Calculated properties

Formula, Space group, System, Functional, Volume [Å³/atom]
Mg8Cd7SnO16, P-1, -, r²SCANh, 11.3
Hf6Ni16Si7, Fm-3m, -, DFT-r2SCAN, 12.5
Ag2BeSiS4, I-4, -, r²SCAN+rVV10, 18.9
Ga36ON36, Cm, no spin, DFT-r2SCAN, 11.4
Ti-Rh-Be compound TiRh2Be, Fm-3m, -, DFT-r2SCAN, 12.7
IrW23N48, C222, -, DFT-r2SCAN, 20.7
Mn6FeSnN2 (manganese iron tin nitride), P4/mmm, -, DFT-r2SCAN, 12.9
KInCr2O8 (potassium indium chromium oxide), R-3, -, r²SCAN+rVV10, 13.7